Calculated properties

ordered Mg0.125Zn0.875S0.625Se0.375 [P3m1]; DSH; calculated band gap: 3.27 eV